InGa4P2As3 (space group Imm2), -4.5% biaxial strain in the (001) plane, other dimensions held; PBEsol; direction-averaged hole mass m_h (harmonic mean) 0.161 m_0; elastic strain energy 52.76 meV/atom; mean biaxial stress (tension positive) -9.007 GPa
Zn3Cd3S5Se (space group P1); r²SCAN; direction-averaged hole mass m_h (harmonic mean) 0.423 m_0
KTaO3 (space group Pm-3m), +0.5% biaxial strain in the (110) plane; HSE06 (remark: doubtful); direction-averaged hole mass m_h (harmonic mean) 1.441 m_0
TeSO4 (space group C2/c, #15), P = 4 GPa; rev-vdW-DF2 (remark: doubtful); direction-averaged hole mass m_h (harmonic mean) 2.664 m_0